Zr3PdAu5Al3 (space group Imm2) by r2SCAN meta-GGA (remark: without LO-TO splitting) → maximum zone-center phonon frequency (no LO-TO splitting) 245 cm^-1
Sn<sub>3</sub>S<sub>2</sub>Se<sub>4</sub> (space group #8) by HSE06+D3(BJ) → calculated E<sub>g</sub> (direct) 1.498 eV